Computed values

Within DFT-r2SCAN, stannite Cu2CdGeSe4 (I-42m) (-1.2% uniaxial strain along [110]) is found to have a ⟨ε$_{⊥}$⟩ of 0.398 %. Au2SnSb (P4/mmm) (+0.8% uniaxial strain along [110]) was studied in DFT-r2SCAN, where its ⟨ε$_{⊥}$⟩ equals -0.151 %. Within DFT-PBEsol, wurtzite CdO (+1% uniaxial strain along [11-20]) is found to have a ⟨ε$_{⊥}$⟩ of -0.478 %. Mo$_{2}$O$_{8}$Zr (No. 164) (-1% uniaxial strain along [11-20]) was studied in rev-vdW-DF2, where its ⟨ε$_{⊥}$⟩ equals 0.312 %. Within DFT-HSE06, tetragonal zircon BiVO4 (I41/amd) (+1.5% uniaxial strain along [001]) is found to have a ⟨ε$_{⊥}$⟩ of -0.543 %. Within DFT-r2SCAN, Rb2CoF4 (I4/mmm) (-1% uniaxial strain along [110]) is found to have a ⟨ε$_{⊥}$⟩ of 0.263 %. GaY$_{4}$Zn$_{3}$ (No. 166) (+3.6% uniaxial strain along [1-100]) was studied in DFT-r2SCAN, where its ⟨ε$_{⊥}$⟩ equals -0.812 %. BrPPbSr (No. 160) (+1.5% uniaxial strain along [1-100]) was studied in r2SCAN+rVV10, where its ⟨ε$_{⊥}$⟩ equals -0.473 %.